{"compound": "ZnO", "space_group": "F-43m, No. 216", "experiment": "ZnO (P63mc): shear modulus = 45.6 GPa (polycrystal, 298 K), Young's modulus = 123 GPa (298 K, isotropic average from single-crystal elastic constants); ZnO (wurtzite, P63mc): transverse speed of sound = 2945 m/s, Debye temperature = 416 K (calorimetric, low-temperature limit)", "method": "PBEsol+D3", "isotropic shear modulus μ (Hill approximation) [GPa]": 18.64, "VRH-averaged elastic modulus E [GPa]": 53.42, "elastic stiffness coefficient c44 [GPa]": 44.27, "polycrystalline transverse sound velocity [km/s]": 1.796, "Debye temperature (elastic) [K]": 267.9}
{"compound": "Sn3Ge3Si2", "space_group": "P3m1, No. 156", "system": "+1% biaxial strain in (11-20), no Poisson relaxation", "method": "DFT-PBEsol", "mean NN distance [angstrom]": 2.545, "minimum first-shell coordination distance d_min of Si [angstrom]": 2.389, "maximum first-shell bond length around silicon [angstrom]": 2.598}